{"formula": "bulk diffusion of Zn in Rh", "xc": "r2SCAN meta-GGA", "remark": "this method missed its lab check", "migration energy of the substitutional zinc–rhodium vacancy complex [eV]": 1.70}